- zinc-blende gallium antimonide, Li_Ga: HSE06 nearest-neighbour Li–Sb distance, charge state -1 2.56 Å, Li off-site displacement, q = -1 0.20 Å, nearest-neighbour Li–Sb distance, charge state -2 2.53 Å, Li off-site displacement, q = -2 0.19 Å